Computed values

GdMg11FeSi11O36 [Pm]
functional: HSE06
calculated E_gap: 3.47 eV

MnBi2O4 [P42/mbc]
functional: r2SCAN+rVV10
maximum magnetic moment on an individual atom: 4.04 μB
saturation magnetization: 0.00 T
ferromagnetic stabilization energy relative to the lowest competing magnetic order: -38 meV per magnetic atom

Hf3WMoP6O24 [R3]
functional: r2SCAN+U
calculated E_gap: 3.61 eV

La4TlKO4Te3 [Cmmm]
functional: PBEsol
E_f: -2.46 eV atom⁻¹

Rb3BiSe3 [P213]
functional: r2SCAN+rVV10
E_f: -1.12 eV atom⁻¹

wurtzite aluminium arsenide [P63mc]
functional: HSE06
calculated minimum vertical gap between the valence and conduction bands: 2.53 eV
measured: AlAs (cubic, F-43m): smallest direct gap 2.95 eV

Zn8N3H8O2F11 (100) surface [Pm]
functional: r2SCAN
surface energy σ: 0.37 J/m2

FeTa2O6 [P42/mnm]
functional: r2SCAN+rVV10
mass density: 8.28 g cm⁻³
energy relative to competing phases: -14 meV atom⁻¹
cohesive energy per atom: 7.08 eV atom⁻¹
measured: density 7.9 g/cm³ (tapiolite, 298 K)

ThZrBi [I4/mmm], (116) surface
functional: PBEsol
vacuum work function: 3.33 eV

NiMgO2 [P4/mmm]
functional: HSE06
total magnetic moment per atom: 0.00 Bohr magnetons per atom

Ga2ZnSiAs4 [P-42m]
functional: r2SCAN+rVV10
B_0: 77 GPa

Ir16ZnSr7O48 [Cm]
functional: r2SCAN
mass density: 7.52 g cm⁻³
energy relative to competing phases: 43 meV atom⁻¹
cohesive energy per atom: 4.99 eV atom⁻¹
total density of states (TDOS) at E_F: 0.00 per eV per atom

Ca8Ba4H21F3 [P-62m], Na atom occupying a Ca lattice site
functional: r2SCAN, against HSE06's band edges
donor level below the CBM: 1.76 eV
acceptor ionization energy: 2.14 eV
energy separation between the deepest defect level and the nearest band edge: 1.76 eV

NbBiK2O6 [R-3]
functional: r2SCAN
total magnetic moment per atom: 0.00 Bohr magnetons per atom

Nb2Ni3Si [P4332]
functional: r2SCAN
mean formation energy of a set of vacancies: 2.36 eV

lithium metagallate [Pnma], interstitial H atom
functional: the study of a defect in HSE06 (on r2SCAN+rVV10's structures)
H_i donor depth below the CBM, calculated with the HSE06 hybrid functional: 0.40 eV
HSE06 acceptor ionisation energy of the defect, measured from the top of the valence band: 5.19 eV
deepest defect level from the nearest band edge (HSE06): 0.40 eV

HfZrO4 [P-4m2]
functional: HSE06
E_f: -3.58 eV atom⁻¹

Nb3HfC3 [Pm-3m]
functional: r2SCAN
mass density: 9.02 g cm⁻³
energy relative to competing phases: 178 meV atom⁻¹
cohesive energy per atom: 7.53 eV atom⁻¹
total density of states (TDOS) at E_F: 0.81 per eV per atom

SnPd6Th [Fm-3m]
functional: r2SCAN
E_f: -0.71 eV atom⁻¹

Li5K27Si32 [R3]
functional: HSE06
E_f: -0.09 eV atom⁻¹

Ba2GaNbO6 [Fm-3m]
functional: r2SCAN
mass density: 6.75 g cm⁻³
energy relative to competing phases: -5 meV atom⁻¹
cohesive energy per atom: 5.98 eV atom⁻¹

triclinic nickel(II) metavanadate
functional: r2SCAN+U
formation energy of a surface O vacancy: 1.99 eV

SrSi6N8 [Pmn21]
functional: r2SCAN
elastic shear modulus: 106 GPa
elastic modulus: 263 GPa

Mo3Nb8OsO32 [P1]
functional: HSE06
calculated E_gap: 1.60 eV

AlCsAs2S5 (1-32) surface [P1]
functional: r2SCAN
remark: perhaps lowered by a distortion
surface energy σ: 0.34 J/m2

gamma-silver monoiodide
functional: r2SCAN+rVV10
E_f: -0.25 eV atom⁻¹
measured: formation enthalpy -14.91 kcal/mol (zinc blende (γ))

Ru2Ba5O10 [P63/mmc]
functional: r2SCAN
E_f: -2.35 eV atom⁻¹

Ga2BaTe2Se2 (011) surface [Cccm]
functional: r2SCAN
remark: on (011), next to Ga and Te
dissociation barrier of adsorbed H2 (r2SCAN): 1.19 eV
activation barrier E_a for dissociative adsorption of H2(g) calculated with the r2SCAN functional: 1.09 eV
E_FS(H2 dissociation, adjacent fragments, r²SCAN): 0.74 eV
E_TS(H2 dissociation, r²SCAN): 1.09 eV

InLu2Si2 (310) surface [P4/mbm]
functional: r2SCAN
vacuum work function: 3.69 eV

CuBSe2 [P-4m2]
functional: r2SCAN+rVV10
total magnetic moment per atom: 0.00 Bohr magnetons per atom

chalcopyrite Ga2AsP
functional: r2SCAN
volume: 21.5 Å³ per atom

V4KRb3F24 [R-3]
functional: HSE06
calculated E_gap: 5.10 eV